Calculated properties

We ran B3LYP on tetragonal HfSnPb2O6 in No. 99 and found that its computed E_gap is 4.01 eV. We ran r2SCAN on rhombohedral GaIn3N4 (11-20) in No. 160 (5.2-Å-thick slab) (remark: doubtful: it includes the strain energy of another functional's geometry) and found that its surface energy γ is 1.55 J/m². When PtInSn in Pmmn is calculated with PBEsol, the lowest optical-branch frequency at the BZ center (negative for an imaginary mode) is 43.93 cm-1. We ran PBEsol on CuPt-ordered AlGaAs2 (11-20) (12.1-Å-thick slab) and found that its electron affinity χ is 4.28 eV. We ran r2SCAN on Sb substituting for Mg (site 1 of 2) in Mg2HgZnO4 in Pmmm (under +1% of biaxial strain in the (100) plane, 25% Sb) and found that its D(E) averaged from about 0.4 eV below to about 0.4 eV above EF is 0.106 states/eV per atom. When NaCl-type GdS (110) (9.8-Å-thick slab) is calculated with r2SCAN (remark: not the ground state), the max. atomic spin moment ms is 7.121 μB. We ran r2SCAN on orthorhombic NiPtGe2 (100) in No. 31 (3.6-Å-thick slab) and found that its workfunction is 5.07 eV. We ran PBEsol on Sc2AlBiO6 in R3 and found that its heat of formation is -2.87 eV atom⁻¹. When a neutral P_In center (site 2 of 3) in trigonal AlGa2In3P6 in No. 156 (calculated in a cell of 36 atoms) is calculated with r2SCAN, the computed largest energy gap near the Fermi level is 0.327 eV and the computed highest occupied to lowest unoccupied eigenvalue gap is 0.137 eV. When tetragonal Ga4InAs5 (100) in No. 82 (18.2-Å-thick slab) is calculated with LDA, the valence band maximum below the vacuum level is 5.05 eV. When hcp Sc in No. 194 is calculated with PBEsol, the D(E) averaged from about 0.2 eV below to about 0.2 eV above EF is 1.913 states/eV per atom and the Fermi-surface average of vF is 2.451 10⁵ m/s. When Ga substituting for Ni (site 3 of 3) in Fe3Co4Ni5 in Pmmm (20% Ga) is calculated with r2SCAN, the D(E) averaged from about 0.4 eV below to about 0.4 eV above EF is 0.663 states/eV per atom, the spin polarization around the Fermi energy is -58.98 %, the total spin moment per cell is 18.04 μB and the max. atomic spin moment ms is 3.027 μB. When a neutral Se-on-Te antisite (6-fold site) in Sb4Se3Te3 in P-1 (30-atom cell, from the pure elements) is calculated with TPSS (remark: doubtful: it includes the strain energy of another functional's geometry), the energy of formation is -0.43 eV. We ran PET-OMat-S (machine-learned potential) on BiSi3 in Im-3m and found that its mixing energy relative to Si and Bi in the Pm-3m structure is 323.3 meV per atom. When an ultrathin sheet of rhombohedral GeBi2Te4 in No. 166 (layer count 2) is calculated with PBEsol, the computed E_gap is 0.58 eV. As measured, bulk GeBi2Te4 (R-3m) has a band gap of 0.18 eV. When AlMo3C2 MAX phase is calculated with r2SCAN, the heat of formation is -0.08 eV atom⁻¹. When Sc2AsPO8 in I-4m2 is calculated with LDA, the computed E_gap is 4.33 eV. We ran PBEsol on WMoGeSi3 in P4mm and found that its heat of formation is -0.41 eV atom⁻¹. We ran BLYP on tetragonal ZrO2 (100) (3.6-Å-thick slab) and found that its valence band maximum below the vacuum level is 6.08 eV. When an In_Zn center in tetragonal ZnBaSbF in No. 129 (on 1 of 8 sublattice sites) is calculated with PBE0, the max. atomic spin moment ms is 0.070 μB. When S substituting for Cl in Ti2N2ClBr in R3m (1 in 4) is calculated with PET-OMat-S+D3(BJ) (machine-learned potential), the substitution energy is 1.74 eV. We ran r2SCAN on the (11-20) surface of In3Ga2P3As2 in R3m (6.1 Å film) and found that its valence band maximum below the vacuum level is 5.36 eV. We ran r2SCAN on Sc3BiO4Se2 in Amm2 and found that its hole conductivity effective mass (directional harmonic mean) is 0.721 m₀. When orthorhombic NiCoTi2Si2 in No. 31 is calculated with r2SCAN (remark: doubtful: the average over energy may be far from the value at the Fermi level itself, and can even change the other way), the D(E) averaged from about 0.4 eV below to about 0.4 eV above EF is 0.649 states/eV per atom.